Crystal  Symmetry  Theory  Result
CuSbTe  C2/m  r2SCAN+rVV10  elastic constant C11 31.4 GPa; elastic constant C12 9.6 GPa; elastic constant C13 9.1 GPa; elastic constant C22 93.4 GPa; elastic constant C23 25.6 GPa; elastic constant C33 55.8 GPa
MgGeP₂O₈  C2/m  r2SCAN  elastic constant C44 71.5 GPa; elastic constant C55 89.7 GPa; elastic constant C66 83.2 GPa; elastic constant C15 36.4 GPa; elastic constant C25 12.7 GPa; elastic constant C35 26.7 GPa